- CaNi2Si3 (C2/m): DFT-r2SCAN average energy of a set of vacancies 0.79 eV
- Pt2Si2Sn (P6_3/mmc): DFT-r2SCAN volume per atom 17.6 Å³ per atom
- NbTaV (Fmm2): DFT-r2SCAN formation enthalpy 0.04 eV/atom
- Heusler InNi2Zr: DFT-r2SCAN average energy of a set of vacancies 0.88 eV
- C3Si2Ti5 (R-3m), As at infinite dilution: DFT-PBEsol ΔH_sol(As on C site) 1.93 eV, heat of solution of arsenic on the carbon sublattice at the solubility limit 2.79 eV, volume change per As atom substituting for C 12.8 Å³
- PtSnSb (P2/m): DFT-PBEsol volume per atom 23.3 Å³ per atom
- Na3Ni2O6Sb (C2/m): DFT-r2SCAN crystallographic density Dx 5.19 g/cm3, decomposition energy ΔEd (compound minus competing phases) -45 meV per atom, E_coh 4.33 eV/atom
- Se4Sn2Ti (Pbam): r2SCAN+rVV10 volume per atom 26.7 Å³ per atom
- ZrCuSn (Pnma): r2SCAN+rVV10 volume per atom 18.4 Å³ per atom
- B16Sc7Y (P6/mmm), Y at infinite dilution: DFT-r2SCAN solution energy E_sol of the solute -1.38 eV, dopant ΔH_sol at saturation 0.46 eV, dopant relaxation volume 6.5 Å³
- CdGeO3 ilmenite (R-3): DFT-r2SCAN energy separation to the next conduction band at the CBM 4.26 eV, minimum VB1–VB2 splitting over states near the VBM 0.00 eV, smallest principal effective mass of holes 2.30 m_e, maximum eigenvalue of the hole effective-mass tensor 3.91 m_e, absolute VBM offset between spin channels 0.00 eV, vertical energy spacing from the valence band edge to the next band below 0.34 eV
- BeTe2Zn (P-4m2): HSEsol formation enthalpy -0.52 eV/atom
- Hf3CN2 (Immm): DFT-PBEsol net magnetic moment μ 0.00 Bohr magnetons per atom
- Al5CuSe8 (F-43m): DFT-r2SCAN bulk modulus 77 GPa
- Hg3InI4 (Cmcm), (001) surface: r2SCAN+rVV10 (remark: perhaps lowered by a distortion) surface energy per unit area 0.18 J/m²
- Bi3S6Sc (R-3): r2SCAN+rVV10 calculated minimum direct band gap 1.95 eV